PbFCl-type LaSF(001) on tetragonal HgI2(001) by r2SCAN+rVV10 → work of separation 0.218 J/m², shortest distance across 3.54 Å, interface dipole 0.367 eV
I-42d AgAlSe2(103) on P63/mmc MoTe2(0001), fit 2 by r2SCAN+rVV10 → work of separation 0.242 J/m², shortest distance across 2.87 Å, interface dipole 0.321 eV